{"formula": "Nb10Ga6C", "sg": "P-31m", "case": "Ti substituting for Nb (site 1 of 3), 1 in 30", "xc": "r2SCAN", "density of states within about 0.4 eV of the Fermi energy [states/eV per atom]": 0.541}
{"formula": "Ba3SeO6", "sg": "R-3, rhombohedral", "xc": "r2SCAN", "lattice constant a [angstrom]": 6.129, "c-axis lattice parameter [angstrom]": 14.61}
{"formula": "Ga2AlBAs4", "sg": "P-42m, tetragonal", "case": "neutral vacant arsenic site, 64-atom cell", "xc": "PBEsol", "calculated maximum bandgap in the neighbourhood of the Fermi energy [eV]": 0.547, "calculated gap between the highest occupied and lowest unoccupied levels [eV]": 0.000}
{"formula": "Zr2InN", "sg": "Cmcm", "case": "(001) surface, 9.2 Å film", "xc": "HSEsol", "density of states within about 0.2 eV of the Fermi energy [states/eV per atom]": 0.382}
{"formula": "MgInVCl6", "sg": "P312, trigonal", "xc": "r²SCAN+rVV10", "net spin moment [μ_B/atom]": 0.22}
{"formula": "HfGe3Si2N8", "sg": "R3m, rhombohedral", "case": "neutral vacant nitrogen site (next to 3 Ge and 1 Si), 28-atom cell, from the pure elements", "xc": "r²SCAN+SOC", "remark": "doubtful: it includes the strain energy of another functional's geometry", "defect formation enthalpy ΔH_f [eV]": 3.95}
{"formula": "Ti4Mn2Rh4Au2AlGa3", "sg": "Fmm2", "xc": "r²SCAN+rVV10", "calculated bandgap energy [eV]": 0.00}
{"formula": "Sr2In3", "sg": "Fdd2, orthorhombic", "case": "(100) facet, 11.3 Å film", "xc": "r2SCAN", "calculated bandgap energy [eV]": 0.00}
{"formula": "TaCo2B4", "sg": "Immm, orthorhombic", "case": "neutral oxygen interstitial defect, 35-atom cell, from the pure elements", "xc": "LDA", "remark": "doubtful: it includes the strain energy of another functional's geometry", "defect formation enthalpy ΔH_f [eV]": 2.33}
{"formula": "PdAuIn", "sg": "R-3m, rhombohedral", "xc": "HSE06", "remark": "doubtful: it includes the strain energy of another functional's geometry", "heat of formation [eV/atom]": -0.37}
{"formula": "Ga8P5As3", "sg": "R3m", "case": "neutral Ga-on-P antisite (site 2 of 5), 48-atom cell, from the pure elements", "xc": "PBEsol", "defect formation enthalpy ΔH_f [eV]": 2.45}
{"formula": "RbLi2F3", "sg": "I4/mmm, tetragonal", "case": "(100) facet, 5.8 Å film", "xc": "r2SCAN", "calculated smallest direct gap [eV]": 6.517}